{"formula": "S grain-boundary diffusion in the Σ = 11 (113)[1-10] symmetric tilt GB of FCC Ir", "xc": "RPBE", "remark": "the same calculation in r2SCAN missed its lab check", "S_Ir–V_Ir pair migration barrier along [1-10] [eV]": 1.69, "S_Ir–V_Ir pair migration barrier along [33-2] [eV]": 2.40, "barrier to sulfur migration by an interstitial or interstitialcy mechanism along [1-10] [eV]": 1.61, "barrier to sulfur migration by an interstitial or interstitialcy mechanism along [33-2] [eV]": 1.90}